DFT-PBE predicts that a Mg atom occupying a Ga lattice site (3-fold site) in GaAlNAs (space group P3m1, no. 156) (12.5% Mg doping) has a density of states within about 0.4 eV of the Fermi level of 0.091 states/eV per atom. DFT-PBEsol predicts that a neutral Os monovacancy in ordered Cs0.5Rb0.5Os2O6 (space group I-4m2, no. 119) (supercell size: 36 atoms) has a density of states within about 0.4 eV of the Fermi level of 0.429 states/eV per atom. DFT (LDA) gives PtTe2 (space group C2/m, no. 12) a density of states within about 0.4 eV of the Fermi level of 0.390 states/eV per atom. revPBE predicts that HfMoCN (space group P3m1) has a density of states within about 0.4 eV of the Fermi level of 0.365 states/eV per atom.